First-principles data

PbEu₂S₃ (P3̄m1)
functional: r2SCAN+rVV10
Vzz at the Pb nucleus: 1.04 ×10²¹ V/m²
quadrupole asymmetry parameter for lead: 0.00
Vzz at the Eu nucleus: 0.68 ×10²¹ V/m²
quadrupole asymmetry parameter for europium: 0.00
magnitude of the Eu quadrupole coupling constant: 14.8 MHz
highest nuclear quadrupole resonance frequency of europium: 4.44 MHz

Li₄RhIrO₆ (C2)
functional: r2SCAN
Vzz at the Rh nucleus: -2.73 ×10²¹ V/m²
quadrupole asymmetry parameter for rhodium: 0.58

Y₄GaSe₃ (Pm3̄m)
functional: r2SCAN
Vzz at the Ga nucleus: 0.00 ×10²¹ V/m²
Vzz at the Se nucleus: 4.39 ×10²¹ V/m²
quadrupole asymmetry parameter for selenium: 0.00

CsTlMnCl4 (P21/m)
functional: r2SCAN+U+rVV10
Vzz at the Mn nucleus: 1.15 ×10²¹ V/m²
quadrupole asymmetry parameter for manganese: 0.76
magnitude of the Mn quadrupole coupling constant: 9.15 MHz
highest nuclear quadrupole resonance frequency of manganese: 2.52 MHz

La₂ZnSb₄ (P4̄m2)
functional: r2SCAN+rVV10
Vzz at the La nucleus: -5.02 ×10²¹ V/m²
quadrupole asymmetry parameter for lanthanum: 0.81
magnitude of the La quadrupole coupling constant: 25.0 MHz
highest nuclear quadrupole resonance frequency of lanthanum: 4.99 MHz
Vzz at the Zn nucleus: 1.12 ×10²¹ V/m²
quadrupole asymmetry parameter for zinc: 0.00

Ni₃As₂ (Ibam)
functional: r2SCAN
Vzz at the As nucleus: 6.28 ×10²¹ V/m²
quadrupole asymmetry parameter for arsenic: 0.19
magnitude of the As quadrupole coupling constant: 47.2 MHz
highest nuclear quadrupole resonance frequency of arsenic: 23.7 MHz

cubic double perovskite Sr₂CrReO₆
functional: r2SCAN+U
Vzz at the Sr nucleus: 0.00 ×10²¹ V/m²
Vzz at the Cr nucleus: 0.00 ×10²¹ V/m²
Vzz at the Re nucleus: 0.00 ×10²¹ V/m²
Vzz at the O nucleus: 5.69 ×10²¹ V/m²
quadrupole asymmetry parameter for oxygen: 0.00
magnitude of the O quadrupole coupling constant: 3.52 MHz

Ca3Ni2Zn2As4 (P-3m1)
functional: r2SCAN
Vzz at the Zn nucleus: 1.80 ×10²¹ V/m²
quadrupole asymmetry parameter for zinc: 0.00
magnitude of the Zn quadrupole coupling constant: 5.32 MHz
highest nuclear quadrupole resonance frequency of zinc: 1.60 MHz

CsKTl₂Cl₄ (P2/m)
functional: r2SCAN+rVV10
Vzz at the Cs nucleus: -2.52 ×10²¹ V/m²
quadrupole asymmetry parameter for cesium: 0.91
magnitude of the Cs quadrupole coupling constant: 0.209 MHz
highest nuclear quadrupole resonance frequency of cesium: 0.041 MHz
Vzz at the K nucleus: 0.46 ×10²¹ V/m²
quadrupole asymmetry parameter for potassium: 0.84

C₁₀H₁₃Cl₂NO₄ (P1̄)
functional: r2SCAN+rVV10
Vzz at the N nucleus: -1.93 ×10²¹ V/m²
quadrupole asymmetry parameter for nitrogen: 0.94
magnitude of the N quadrupole coupling constant: 0.954 MHz
highest nuclear quadrupole resonance frequency of nitrogen: 0.939 MHz

Ba₃Ga₄Ge₂ (C2/m)
functional: r2SCAN
Vzz at the Ge nucleus: -5.98 ×10²¹ V/m²
quadrupole asymmetry parameter for germanium: 0.23
magnitude of the Ge quadrupole coupling constant: 28.4 MHz
highest nuclear quadrupole resonance frequency of germanium: 4.70 MHz

EuAg₂Zn₃ (P6/mmm)
functional: r2SCAN
Vzz at the Eu nucleus: 7.44 ×10²¹ V/m²
quadrupole asymmetry parameter for europium: 0.00
magnitude of the Eu quadrupole coupling constant: 162 MHz
highest nuclear quadrupole resonance frequency of europium: 48.7 MHz
Vzz at the Ag nucleus: -6.35 ×10²¹ V/m²
quadrupole asymmetry parameter for silver: 0.00